First-principles data

CaNi4Ga4 in P4_2/nmc, #137 by r2SCAN meta-GGA -> Ni 3d orbital occupancy per atom 8.9, nickel 3d band centre (filled states only, Fermi level at zero) -1.95 eV, Ga 4s orbital occupancy per atom 1.2, gallium 4s band centre (filled states only, Fermi level at zero) -7.01 eV, Ga 4p orbital occupancy per atom 2.5, gallium 4p band centre (filled states only, Fermi level at zero) -3.61 eV